Simulation summary

r2SCAN meta-GGA predicts that neutral interstitial oxygen (O_i) in AlHNaP (space group P63mc) (72 atoms/cell) has a largest displacement of a host atom of 1.109 Å. HSE06 hybrid DFT gives RbSe3 (space group P-1) a V/N of 35.2 Å³/atom.